Calculated properties

Compound, Symmetry, Case, Method, Remark, Result
alpha-Al2O3, R-3c, "Se on O's site, net spin 1 μB at charge +3 and 0 μB at charge +2, in a metastable form at charge +3", HSE, "one charge is never the lowest (negative U); such barriers missed their lab check, and real ones can be far lower", classical capture barrier from the configuration-coordinate curves (hole capture at charge +2) 0.00 eV; Marcus capture barrier (hole capture at charge +2) 0.01 eV
β-Si3N4, P63/m, "interstitial Ti, net spin 1 μB at charge -1 and 0 μB at charge -2", HSE, "one charge is never the lowest (negative U); a lower electronic state was found; such barriers missed their lab check, and real ones can be far lower", classical capture barrier from the configuration-coordinate curves (electron capture at charge -1) 0.00 eV; Marcus capture barrier (electron capture at charge -1) 0.00 eV